First-principles data

## cubic ordered Mg0.125Zn0.875Se (#216), Pd interstitial, an ordered alloy, with the pure elements as reservoirs
r²SCAN with HSE06 band edges results
remark: a lower state may be missing; not checked against measurements
defect formation energy at mid-gap: 1.47 eV
favored charge state for the Fermi level at the gap center: 0.00 e

## Al8SbAs7 (F-43m), interstitial B, an ordered alloy, with the pure elements as reservoirs
r²SCAN with HSE06 band edges results
remark: a lower state may be missing; not checked against measurements
defect formation energy at mid-gap: 3.80 eV
favored charge state for the Fermi level at the gap center: 1 e

## orthorhombic ordered Mg0.5Zn0.5O (#26), K incorporated on the Mg sublattice, an ordered alloy, with the pure elements as reservoirs
HSE06 results
remark: not checked against measurements
defect formation energy at mid-gap: 5.17 eV
favored charge state for the Fermi level at the gap center: -1 e
E_f(q = +1, E_F = E_VBM): 5.71 eV
E_f(q = 0, E_F = E_VBM): 6.18 eV
E_f(q = -1, E_F = E_VBM): 7.10 eV

## rhombohedral LaAlO3, Ti incorporated on the Al sublattice, with the pure elements as reservoirs
HSE06 results
remark: a hybrid suits this metal reservoir poorly; not checked against measurements
defect formation energy at mid-gap: -0.75 eV
favored charge state for the Fermi level at the gap center: 1 e
E_f(q = +1, E_F = E_VBM): -3.49 eV
E_f(q = 0, E_F = E_VBM): 0.56 eV
E_f(q = -1, E_F = E_VBM): 5.98 eV

## monoclinic BiSbTe3 (#10), Co incorporated on the Bi sublattice, an ordered alloy, with the pure elements as reservoirs
r²SCAN+rVV10 with HSE06 band edges results
remark: an unsure finite-size correction; not checked against measurements
defect formation energy at mid-gap: 1.08 eV
favored charge state for the Fermi level at the gap center: -1 e

## zinc-blende ZnS (F-43m), interstitial Cl, with the pure elements as reservoirs
r²SCAN with HSE06 band edges results
remark: a lower state may be missing; not checked against measurements
defect formation energy at mid-gap: 2.57 eV
favored charge state for the Fermi level at the gap center: 1 e

## GaAl7N8 (Cm), interstitial Ar, an ordered alloy, with the pure elements as reservoirs
rev-vdW-DF2 with HSE06 band edges results
remark: a lower state may be missing; not checked against measurements
defect formation energy at mid-gap: 9.46 eV
favored charge state for the Fermi level at the gap center: 0.00 e

## Ga7AlAs8 (F-43m), Y on Ga's site, an ordered alloy, on the 24g site with 4 As neighbours at a mean 2.46 Å, with the pure elements as reservoirs
HSE06 results
remark: a hybrid suits this metal reservoir poorly; not checked against measurements
defect formation energy at mid-gap: -0.30 eV
favored charge state for the Fermi level at the gap center: 0.00 e
E_f(q = 0, E_F = E_VBM): -0.30 eV

## α-CaF2, Pb incorporated on the Ca sublattice, with the pure elements as reservoirs
HSE06 results
remark: not checked against measurements
defect formation energy at mid-gap: 5.46 eV
favored charge state for the Fermi level at the gap center: 0.00 e
E_f(q = +2, E_F = E_VBM): 0.11 eV
E_f(q = 0, E_F = E_VBM): 5.46 eV
E_f(q = -2, E_F = E_VBM): 22.36 eV
E_f(q = -3, E_F = E_VBM): 31.12 eV

## ordered Hf0.5Zr0.5O2 (#2), Ar interstitial, an ordered alloy, with the pure elements as reservoirs
rev-vdW-DF2 with HSE06 band edges results
remark: a lower state may be missing; not checked against measurements
defect formation energy at mid-gap: 6.13 eV
favored charge state for the Fermi level at the gap center: 0.00 e

## zinc-blende BAs, Pd incorporated on the B sublattice, with the pure elements as reservoirs
rev-vdW-DF2 with HSE06 band edges results
remark: not checked against measurements
defect formation energy at mid-gap: 2.87 eV
favored charge state for the Fermi level at the gap center: 0.00 e

## cubic ordered AlSb0.75As0.25 (#215), Sn incorporated on the Al sublattice, an ordered alloy, with the pure elements as reservoirs
HSE06 results
remark: not checked against measurements
defect formation energy at mid-gap: 0.94 eV
favored charge state for the Fermi level at the gap center: 1 e
E_f(q = +1, E_F = E_VBM): 0.22 eV

## normal spinel MgAl2O4, Nb incorporated on the Mg sublattice, with the pure elements as reservoirs
rev-vdW-DF2 with HSE06 band edges results
remark: not checked against measurements
defect formation energy at mid-gap: 3.69 eV
favored charge state for the Fermi level at the gap center: 2 e

## rock-salt PbSe, Hf incorporated on the Pb sublattice, with the pure elements as reservoirs
HSE06 results
remark: a hybrid suits this metal reservoir poorly; not checked against measurements
defect formation energy at mid-gap: -2.41 eV
favored charge state for the Fermi level at the gap center: 2 e
E_f(q = +2, E_F = E_VBM): -3.13 eV

## bromellite (BeO), Fe interstitial, with the pure elements as reservoirs
HSE06 results
remark: a lower state may be missing; a hybrid suits this metal reservoir poorly; not checked against measurements
defect formation energy at mid-gap: 8.38 eV
favored charge state for the Fermi level at the gap center: 1 e
E_f(q = +1, E_F = E_VBM): 3.60 eV
E_f(q = -4, E_F = E_VBM): 44.33 eV

## Si2CN4 (Aea2), vanadium (V, which isn't a vacancy) on Si's site, with the pure elements as reservoirs
HSE06 results
remark: a hybrid suits this metal reservoir poorly; not checked against measurements
defect formation energy at mid-gap: 1.07 eV
favored charge state for the Fermi level at the gap center: -1 e
E_f(q = +1, E_F = E_VBM): -0.22 eV
E_f(q = 0, E_F = E_VBM): 1.18 eV
E_f(q = -1, E_F = E_VBM): 3.97 eV
E_f(q = -2, E_F = E_VBM): 9.09 eV

## cubic ordered In0.25Al0.75P (#215), Ru interstitial, an ordered alloy, with the pure elements as reservoirs
r²SCAN with HSE06 band edges results
remark: a lower state may be missing; not checked against measurements
defect formation energy at mid-gap: 2.44 eV
favored charge state for the Fermi level at the gap center: 1 e

## luzonite Ga3AlAs4 (P-43m), Cr on Ga's site, an ordered alloy, with the pure elements as reservoirs
r²SCAN with HSE06 band edges results
remark: not checked against measurements
defect formation energy at mid-gap: 1.54 eV
favored charge state for the Fermi level at the gap center: 0.00 e

## tetragonal ordered Ga0.5Al0.5Sb (#115), Fe incorporated on the Al sublattice, an ordered alloy, with the pure elements as reservoirs
HSE06 results
remark: a hybrid suits this metal reservoir poorly; not checked against measurements
defect formation energy at mid-gap: 1.07 eV
favored charge state for the Fermi level at the gap center: -1 e
E_f(q = 0, E_F = E_VBM): 1.50 eV
E_f(q = -1, E_F = E_VBM): 1.62 eV

## rhombohedral YOF, Ag incorporated on the Y sublattice, with the pure elements as reservoirs
rev-vdW-DF2 with HSE06 band edges results
remark: not checked against measurements
defect formation energy at mid-gap: 9.04 eV
favored charge state for the Fermi level at the gap center: -2 e

## ferroelectric LiTaO3 (R3c), Ni on Li's site, with the pure elements as reservoirs
HSE06 results
remark: a hybrid suits this metal reservoir poorly; not checked against measurements
defect formation energy at mid-gap: 1.14 eV
favored charge state for the Fermi level at the gap center: 1 e
E_f(q = +3, E_F = E_VBM): -3.97 eV
E_f(q = +2, E_F = E_VBM): -2.80 eV
E_f(q = +1, E_F = E_VBM): -1.57 eV
E_f(q = 0, E_F = E_VBM): 3.31 eV

## Dy2O3 (Ia-3), vanadium (V, which isn't a vacancy) on Dy's site, on the 24d site with 6 O neighbours at a mean 2.28 Å, with the pure elements as reservoirs
rev-vdW-DF2 with HSE06 band edges results
remark: the guest's 4f shell is frozen; not checked against measurements
defect formation energy at mid-gap: 3.72 eV
favored charge state for the Fermi level at the gap center: 1 e

## CuAu-ordered Ga0.5Al0.5As (#115), Mn interstitial, an ordered alloy, with the pure elements as reservoirs
HSE06 results
remark: a lower state may be missing; a hybrid suits this metal reservoir poorly; not checked against measurements
defect formation energy at mid-gap: 1.11 eV
favored charge state for the Fermi level at the gap center: 2 e
E_f(q = +2, E_F = E_VBM): -0.73 eV
E_f(q = +1, E_F = E_VBM): 0.51 eV

## In3AlAs4 (P-43m), Pt on Al's site, an ordered alloy, with the pure elements as reservoirs
r²SCAN+rVV10 with HSE06 band edges results
remark: a lower state may be missing; not checked against measurements
defect formation energy at mid-gap: 2.49 eV
favored charge state for the Fermi level at the gap center: 0.00 e